DFT results

HfTe (I41md, #109) (strained +2.25% in shear between [110] and [001]) was studied in TM, where its E_strained − E_unstrained equals 1.814 meV/atom and its shear stress σ_s equals 1.179 GPa. BaCa2LaNi (P4/mmm, #123) was studied in HISS, where its density of states within about 0.4 eV of the Fermi energy equals 0.692 states/eV per atom and its Γ-point frequency of the computational cell's topmost phonon branch equals 173.0 1/cm. GePb2C2Sn (I-4m2, #119) was studied in PET-OMat-S (machine-learned potential) (remark: doubtful: the cell is unstable against strain in DFT), where its C11 equals 91.11 GPa, its C12 equals 34.19 GPa, its C13 equals 52.51 GPa, its C33 equals 82.36 GPa and its C44 equals -9.37 GPa. AgGaTe2 (P3m1, #156) (at the lattice parameters of InGaTe2) was studied in rVV10 (remark: without LO-TO splitting), where its highest optical phonon frequency at Γ equals 201 1/cm. ordered HgSe0.75Te0.25 (Pmm2, #25) was studied in PBEsol (remark: doubtful: two programs disagree under PBEsol), where its average lattice thermal conductivity at 300 K equals 0.784 W/(m K) and its average κ_L at 300 K (isotopically pure) equals 0.785 W/(m K). Nb4VCrC2N4 (Cm, #8) was studied in optB88-vdW, where its density of states within about 0.4 eV of the Fermi energy equals 0.396 states/eV per atom. Pt3Se4Te2 (P3m1, #156) was studied in MN15-L, where its density of states within about 0.2 eV of the Fermi energy equals 0.290 states/eV per atom. Sc2ZnAl (P4/mmm, #123) was studied in r2SCAN+D3(BJ), where its density of states within about 0.2 eV of the Fermi energy equals 0.555 states/eV per atom and its average electron speed at the Fermi level equals 3.866 10⁵ m/s.